Simulation summary

* orthorhombic TaW<sub>2</sub> (Fmmm), under -1.2% of biaxial strain in the (001) plane ({110} on the underlying cubic axes): PBE+rVV10L density of states within about 0.4 eV of the Fermi level 0.484 states/eV per atom
* trigonal MoSiC<sub>2</sub> (P3m1), gallium substituting for silicon (Ga<sub>Si</sub>) (site 1 of 2), 12.5% Ga: r2SCAN density of states within about 0.4 eV of the Fermi level 0.382 states/eV per atom
* orthorhombic nickel monosilicide (NiSi) (Pmmn), neutral missing silicon atom (V<sub>Si</sub>), 32-atom cell: RPBE density of states within about 0.4 eV of the Fermi level 0.237 states/eV per atom
* trigonal Sn<sub>2</sub>S<sub>2</sub>SeTe (P3m1), gallium substituting for tin (Ga<sub>Sn</sub>) (next to 3 S and 3 Te), under +1% of biaxial strain in the (0001) plane (on the ordered crystal's own axes), 25% Ga: LDA density of states within about 0.4 eV of the Fermi level 0.262 states/eV per atom
* trigonal WNbS<sub>2</sub>Se<sub>2</sub> (P3m1): r2SCAN (remark: doubtful) density of states within about 0.4 eV of the Fermi level 0.370 states/eV per atom
* monoclinic In<sub>2</sub>AuSb<sub>3</sub> (Cm), cadmium substituting for indium (Cd<sub>In</sub>), 1 in 10: r2SCAN density of states within about 0.4 eV of the Fermi level 0.465 states/eV per atom
* Hf2Ti2AlN3 (P63/mmc), Zr substituting for Hf, 8.33% Zr: r2SCAN density of states within about 0.4 eV of the Fermi level 0.267 states/eV per atom
* monoclinic Sn<sub>2</sub>Si<sub>3</sub>C<sub>4</sub>Ge (Cm), neutral krypton interstitial defect (Kr<sub>i</sub>), 30-atom cell: r²SCAN+rVV10+SOC density of states within about 0.4 eV of the Fermi level 0.106 states/eV per atom
* cubic YTaW<sub>4</sub> (F-43m): PBEsol density of states within about 0.4 eV of the Fermi level 0.470 states/eV per atom
* full-Heusler MnCo<sub>2</sub>Ge, nickel substituting for cobalt (Ni<sub>Co</sub>), 6.25% Ni: PBE density of states within about 0.4 eV of the Fermi level 0.415 states/eV per atom, net spin moment of the cell 41 μB, largest spin moment on one atom 3.145 μB
* SmAgCu4 (F-43m), Pb substituting for Ag, 1 in 4: PBEsol (remark: not the ground state; doubtful) density of states within about 0.4 eV of the Fermi level 1.420 states/eV per atom, spin polarisation near the Fermi level 68.88 %
* cubic RbAgF<sub>3</sub> (Pm-3m), neutral missing silver atom (V<sub>Ag</sub>), 35-atom cell: PBEsol density of states within about 0.4 eV of the Fermi level 0.247 states/eV per atom
* TaNbN2 (Pmm2), neutral Nb-on-Ta antisite (site 1 of 2), 24-atom cell: PBEsol density of states within about 0.4 eV of the Fermi level 0.099 states/eV per atom
* C15 NbCr2 (Fd-3m), Mo substituting for Cr, 1 in 16: LDA (remark: doubtful) density of states within about 0.4 eV of the Fermi level 1.077 states/eV per atom
* monoclinic PtPdSi<sub>2</sub> (Cc), gallium substituting for silicon (Ga<sub>Si</sub>) (site 2 of 4), 6.25% Ga: PBE density of states within about 0.4 eV of the Fermi level 0.254 states/eV per atom
* hexagonal close-packed lithium, neutral hydrogen interstitial defect (H<sub>i</sub>), 48-atom cell: LDA density of states within about 0.4 eV of the Fermi level 0.441 states/eV per atom
* rhombohedral Al<sub>4</sub>HfZrC<sub>5</sub> (R3m): WC density of states within about 0.4 eV of the Fermi level 0.155 states/eV per atom
* orthorhombic Ta<sub>3</sub>CN<sub>2</sub> (Imm2): r2SCAN density of states within about 0.4 eV of the Fermi level 0.387 states/eV per atom
* RuBr3 (P63/mcm): rev-vdW-DF2 (remark: doubtful) density of states within about 0.4 eV of the Fermi level 0.632 states/eV per atom
* tetragonal HfTa<sub>2</sub>C<sub>3</sub> (I4/mmm): PBEsol density of states within about 0.4 eV of the Fermi level 0.286 states/eV per atom, shear modulus (Hill average) 223.7 GPa, Young's modulus (Hill average) 542.6 GPa, elastic constant C11 590.3 GPa, elastic constant C12 232.6 GPa, elastic constant C13 118.8 GPa
* monoclinic Ti<sub>2</sub>PdNiSi<sub>4</sub> (Pm), neutral missing titanium atom (V<sub>Ti</sub>) (11-fold site), 32-atom cell: r2SCAN density of states within about 0.4 eV of the Fermi level 0.386 states/eV per atom
* rhombohedral BiAs<sub>7</sub> (R3m): PBEsol+D3(BJ) (remark: doubtful) density of states within about 0.4 eV of the Fermi level 0.163 states/eV per atom
* trigonal TiMoN (P3m1), neutral missing titanium atom (V<sub>Ti</sub>), 27-atom cell: PBE density of states within about 0.4 eV of the Fermi level 0.535 states/eV per atom
* rhombohedral Ta<sub>4</sub>NbC<sub>5</sub> (R-3m): PBEsol density of states within about 0.4 eV of the Fermi level 0.322 states/eV per atom